Os_Ga in GaP (gallium(III) phosphide) (spin state with total moment 0 μB for defect charge +1 and 1 μB for defect charge 0) was studied in DD-r2SCAN, where its (+1/0) level relative to the valence band maximum equals 1.00 eV and its (+1/0) level's depth below the conduction band minimum equals 1.36 eV. Cuᵢ in BiSbTe₃ (P2/m, #10) (atomically ordered alloy) was studied in HSE06 + a hydrogenic model with r2SCAN's band mass (remark: an unsure finite-size correction; a lower state may be missing; spin-orbit coupling matters here, and is left out; less sure for a partly filled d or f shell; this method missed its lab check), where its (+1/0) level relative to the valence band maximum equals 0.63 eV and its (+1/0) level's depth below the conduction band minimum equals 0.00 eV. Within hybrid DFT (HSE06), a C_O-C_O pair in HfZrO₄ (HZO) (Pc, #7) (ordered alloy, lowest-energy configuration for each charge state) (remark: its two charges lie on unlike sites or axes; not checked against measurements) is found to have a (0/-2) level relative to the valence band maximum of 4.08 eV, a pressure dependence of the (0/-2) level above EV, d(ET − EV)/dP of -2 meV/GPa and a rate of change with pressure of EC − ET for the (0/-2) level of 13 meV/GPa. A Zn_Al-Y_Al pair in AlN (aluminum nitride) (most stable geometry for each charge state) was studied in hybrid DFT (HSE06) (remark: its two charges lie on unlike sites or axes; not checked against measurements), where its (+1/0) level relative to the valence band maximum equals 0.19 eV, its pressure dependence of the (+1/0) level above EV, d(ET − EV)/dP equals -4 meV/GPa and its rate of change with pressure of EC − ET for the (+1/0) level equals 48 meV/GPa. Pt_Ba in tetragonal barium titanium oxide (P4mm, #99) was studied in hybrid DFT (HSE06) (remark: the perfect host is probably unstable at 0 K; not converged with the cell's size; spin-orbit coupling matters here, and is left out; less sure for a partly filled d or f shell; an unsure finite-size correction; the host's gap is unsure), where its (+6/+5) level relative to the valence band maximum equals 0.40 eV and its (+6/+5) level's depth below the conduction band minimum equals 2.95 eV. an Co atom inserted into amorphous Ta₃N₅ (mean over the most stable site of each cell) was studied in r2SCAN+rVV10 on r2SCAN geometries (remark: not checked against measurements; a learned potential made the glass), where its (+3/+2) level relative to the valence band maximum equals 0.59 eV and its (+2/+1) level relative to the valence band maximum equals 1.20 eV. Bi_Zr in m-zirconium oxide (spin state with total moment 0 μB for defect charge +1 and 1 μB for defect charge 0) was studied in HISS (remark: one charge is never the lowest (negative U); this method missed its lab check), where its (+1/0) level relative to the valence band maximum equals 2.70 eV and its (+1/0) level's depth below the conduction band minimum equals 3.43 eV. P_Zn in Zn₃MgSe₄ (P4̄3m, #215) (atomically ordered alloy) was studied in G₀W₀@r2SCAN + r2SCAN relaxation energies (remark: a charge may not be stable; the host's gap may be too narrow; not converged with the cell's size; not checked against measurements), where its (+2/+1) level relative to the valence band maximum equals 0.66 eV. Within HISS, a Ti_Hf-F_O pair in baddeleyite-type hafnium dioxide (3-fold Hf-coordinated O site, mean distance 2.08 Å, total magnetic moment 0 μB for q = +1 and 1 μB for q = 0, metastable configuration for q = 0) (remark: this method missed its lab check) is found to have a (+1/0) level relative to the valence band maximum of 3.50 eV and a (+1/0) level's depth below the conduction band minimum of 3.08 eV. A vacancy of Si next to interstitial H in alpha-quartz SiO2 (P3221) (net spin 1 μB at charge 0 and 0 μB at charge -1, in a metastable form at charge -1) was studied in hybrid DFT (HSE06), where its (0/-1) level relative to the valence band maximum equals 4.08 eV and its (0/-1) level's depth below the conduction band minimum equals 3.74 eV. An Oᵢ-Oᵢ pair in beta-silicon nitride (net spin moment: 0 μB for charge 0, 1 μB for charge -1, metastable defect configuration for charge -1) was studied in hybrid DFT (HSE06), where its (0/-1) level relative to the valence band maximum equals 2.13 eV and its (0/-1) level's depth below the conduction band minimum equals 3.64 eV. Within hybrid DFT (HSE06), V_S in zinc blende ZnS (F4̄3m, #216) (spin state with total moment 0 μB for defect charge +2 and 1 μB for defect charge +1) (remark: one charge is never the lowest (negative U)) is found to have a (+2/+1) level relative to the valence band maximum of 2.04 eV and a (+2/+1) level's depth below the conduction band minimum of 1.34 eV. Cu_Al in Al₃InP₄ (P4̄3m, #215) (atomically ordered alloy) was studied in r2SCAN with HSE06 band edges (remark: not converged with the cell's size; less sure for a partly filled d or f shell; a charge may not be stable; the host's gap may be too narrow; this method missed its lab check), where its (+1/0) level relative to the valence band maximum equals 0.09 eV and its (+1/0) level's depth below the conduction band minimum equals 2.31 eV. Pdᵢ in AlInP₂ (P4̄m2, #115) was studied in G₀W₀@r2SCAN + r2SCAN relaxation energies (remark: a lower state may be missing; less sure for a partly filled d or f shell; not converged with the cell's size; not checked against measurements), where its (+1/0) level relative to the valence band maximum equals 0.20 eV. Ta_Al in rhombohedral lanthanum aluminum oxide (R3̄c, #167) was studied in DD-RSH-CAM (remark: spin-orbit coupling matters here, and is left out; less sure for a partly filled d or f shell; r2SCAN misplaces the host's 4f levels; the host's gap may be too wide), where its (+2/+1) level relative to the valence band maximum equals 5.35 eV, its (+2/+1) level's depth below the conduction band minimum equals 1.06 eV, its (+1/0) level relative to the valence band maximum equals 5.83 eV and its (+1/0) level's depth below the conduction band minimum equals 0.58 eV. Co_Hf in free-standing monolayer 1T-HfSe₂ was studied in rev-vdW-DF2 (remark: such values missed their lab check), where its (-1/-2) level relative to the valence band maximum equals 1.49 eV, its (-1/-2) level's depth below the conduction band minimum equals -0.92 eV and its ε(-1/-2) vs. vacuum equals -4.21 eV.